crystal; space group; case; functional; remark; calculated bandgap energy [eV]
GaAlCu2Co2Ru2; P4mm, tetragonal; (2,2) superlattice; HSE; doubtful: the cell isn't fully relaxed; 0.00
MgMoTiC; P63mc, hexagonal; -; HSE; -; 0.00
NiZn3; I4/mmm; -; HSE; -; 0.00
CuBa2LiO4; P4/mmm, tetragonal; -; r²SCAN; doubtful: two programs disagree under PBEsol; 0.58